DFT results

crystal; space group; method; remark; highest zone-center phonon [cm⁻¹]
Zr3TiN; Pm-3m, #221; WC; without LO-TO splitting; 546